First-principles data

Compound & Space group & Case & Theory & Remark & Result \\
\hline
rutile SnO₂ & - & N diffusing interstitially, charge state +3 & r2SCAN & this method missed its lab check & migration energy barrier in the [0 0 1] direction 0.62 eV \\
ordered crystalline InGaZnO₄ & No. 10 & Fe diffusing interstitially, charge state +2, unpaired electrons: 4 & HSE06 & - & energy barrier for migration along [0 1 0] 0.39 eV \\